DFT results

Formula, Space group, Functional, Remark, Result
ordered Ge0.5Si0.5O2, P21/c, r²SCAN, -, cell volume per atom 8 Å^3/atom
HfTiN2F2, P-4m2, PBEsol, doubtful: the cell is unstable against strain in DFT, C11 302.0 GPa; C12 262.0 GPa; C13 78.62 GPa; C33 410.6 GPa; C44 -187.7 GPa